First-principles data

- a 3-atom Bi cluster on bare RuO2(110), lowest heaped or upright form: GGA-PBEsol (remark: the slab's magnetism may be an artefact) shortest Bi-Bi distance within the cluster 2.88 Å, shortest distance to a surface O atom 2.25 Å, net Bader charge on the cluster 1.06 e, net Hirshfeld spin moment on the cluster 0.0 μB, adhesion energy against the free cluster frozen in this shape (positive if bound) 2.91 eV
- cluster of 5 bismuth atoms on hydroxylated monoclinic HfO2(-111) with terminal and bridging OH densities of 2.3 and 2.3 per nm², most stable of the structures adsorbed flat: r²SCAN+rVV10 (remark: the flat form isn't level) shortest Bi-Bi distance within the cluster 2.82 Å, shortest distance to a surface O atom 2.39 Å, net Bader charge on the cluster 0.28 e, net Hirshfeld spin moment on the cluster 0.9 μB, adhesion energy against the free cluster frozen in this shape (positive if bound) 2.17 eV
- a 5-atom Bi cluster on bare InP(110), lowest flat-lying form: r²SCAN+rVV10 (remark: may include a change of the surface itself) shortest Bi-Bi distance within the cluster 3.06 Å, shortest distance to a surface P atom 2.62 Å, net Bader charge on the cluster 0.54 e, net Hirshfeld spin moment on the cluster 0.9 μB, adhesion energy against the free cluster frozen in this shape (positive if bound) 7.36 eV